Computed values

With mBEEF, we obtain for SnPbSi4Ge6 [C2] a formation energy per atom of 0.1 eV atom⁻¹.